Calculations on the Ga_Sn defect (site 1 of 2) in ZrSnS4 (P1, No. 1) (1 in 4) with r2SCAN+D3(BJ)-ATM yield a substitutional energy of 0.81 eV.
Calculations on the Se_O defect (6-fold site) in Ca2Ga2O5 (Ima2, No. 46) (1 in 20) with DFT-HSE06 yield a substitutional energy of 4.74 eV.
Calculations on the Zr_Sc defect in C14 Laves phase ScTc2 (P63/mmc, No. 194) (1 in 12) with r2SCAN+SOC yield a substitutional energy of -0.13 eV.
Calculations on Al substituting for Ni in TaNi4Cu (F-43m) (1 in 16) with DFT-PBEsol yield a substitutional energy of -0.45 eV.